Compound  System  Theory  Remark  Mean Born effective charge of O (perpendicular to c) [e]  Mean Born effective charge of O (along c) [e]
titanium-doped wurtzite Zn₀.₆₇Mg₀.₃₃O (4.17% of the cation sites) with 4.17% compensating cation vacancies  σ = 0, single SQS configuration, Zn₂₈Mg₁₆Ti₂O₄₈  r2SCAN+rVV10  the cell is held, and may deform if free  -1.96  -2.07